formula, symmetry, case, theory, remark, substitution energy [eV]
ZrSnPtS6, P3m1, "In substituting for Zr, 1 in 4", MACE-MPA-0 (machine-learned potential), doubtful: it includes the strain energy of another functional's geometry, 4.5
Zr4RuN2, Cmcm, "F substituting for N, 1 in 8", PET-MAD-S 1.6 (machine-learned potential), -, -0.2
enargite Cu3AsS4, -, "P_S center (site 2 of 3), 1/16 substitution", PET-OMAD-S (machine-learned potential), -, 0.7
Fe7Ni, P4/mmm, "Cu substituting for Ni, 1 in 4", PET-OMat-S (machine-learned potential), -, 0.5